First-principles data

Crystal & Space group & System & Method & Calculated band gap [eV] \\
\hline
ordered SnSe$_{0.5}$Te$_{0.5}$ & Cm & lattice parameters set to Pb$_{2}$SeTe values & DFT-LDA & 0.23 \\
Pb$_{2}$CdSSe$_{2}$ & I4mm & - & vdW-DF-cx & 0.00 \\
TiPt$_{2}$S$_{2}$Se$_{4}$ & P$\bar{3}$m1 & - & DFT-LDA & 0.00 \\
Co2Pd2Cu3 & Imm2 & +2% uniaxial strain along [100] & r²SCAN & 0.00 \\
ScSb3Se4Te2 & - & sheet, +3% uniaxial strain in its plane, at right angles to a shortest lattice vector, other dimensions held & LAK & 1.21 \\
Pt$_{3}$NiS$_{8}$ & R$\bar{3}$m & - & PBEsol+DMFT & 0.28 \\
Nb$_{7}$Ru & Im$\bar{3}$m & +1.5% axial strain in the [001] direction & HISS & 0.00 \\
SrMnGe & P4/nmm & - & HSE & 0.00 \\
FePd$_{7}$ & Fm$\bar{3}$m & under biaxial strain of +1.5% in the (110) plane & GGA-PBEsol & 0.00 \\
HfFePb & Pnma & - & GGA-PBEsol & 0.00 \\
WSnPt$_{2}$S$_{8}$ & C2/m & - & r2SCAN+SOC & 0.00 \\
Y$_{4}$Ir$_{3}$Au & P4/mmm & at 6 GPa & HSE & 0.00 \\